Calculated properties

According to r2SCAN+SOC, SrMgF4 (strontium magnesium tetrafluoride) (P4/mmm, #123) (remark: doubtful: it includes the strain energy of another functional's geometry) has a formation energy from the elements of -3.8 eV/atom.

According to r2SCAN, NiMn (P-6m2) (remark: doubtful) has a DOS near EF (about ±0.4 eV) of 1.369 states/eV per atom.

At the LDA level, a nanosheet of SbGaSe2S (180°-twisted bilayer, Se-on-Sb stacking) (remark: doubtful) shows an ionization potential (IP) of 5.3 eV.

At the LDA level, a nanosheet of PbGeSe2Te (bilayer, parallel stacking, Se over Pb) shows a DOS near EF (about ±0.2 eV) of 0.677 states/eV per atom.

At the rVV10 level, In3PSb2 (P3m1, #156) shows a DOS near EF (about ±0.4 eV) of 0.073 states/eV per atom.

At the EAM (force field) level, Fe2PtNi (P4/mmm, #123) shows a G_VRH of 41.85 GPa, a Young's modulus (Voigt–Reuss–Hill average) of 116.2 GPa, a C11 of 184.0 GPa, a C12 of 168.5 GPa, a C13 of 161.1 GPa and a C33 of 212.9 GPa.

At the PBEsol level, TiTaRu2 (P4/mmm, #123) (remark: doubtful) shows a DOS near EF (about ±0.4 eV) of 0.731 states/eV per atom.

At the PBEsol level, SnPtS4 (C2/m, #12) (remark: doubtful) shows a hole effective mass mh* harmonically averaged over directions of 0.500 mₑ.

At the rev-vdW-DF2 level, a sheet of TaS2 (two layers, turned 180°, S over S) shows an E_vac − EF of 6.2 eV.

At the PBEsol level, ScAlB2N4 (P3m1, #156) (superlattice with 1/1 periodicity) shows an average volume per atom of 9 Å³ per atom.

At the PBE+D3(BJ) level, a nanosheet of GaSe (gallium monoselenide) shows a formation energy from the elements of -0.5 eV/atom.

At the PBEsol level, MnPdNi2 (I-4m2, #119) (remark: not the ground state) shows a magnetization M of 1.2 μB per atom.